First-principles data

Formula, Case, Method, Shortest bond length Ti-O [Å], Longest bond length Ti-O [Å], Bond length Ti-S (to the adsorbate) [Å]
bare anatase TiO2(101), "surface Ti atom (bonded to 5 O, and to S of the adsorbate; 0.7 Å below the adsorbate-free surface's top heavy atom) beside intact adsorbed H2S, coverage 0.86 per nm²", r2SCAN+rVV10, 1.83, 2.05, 2.79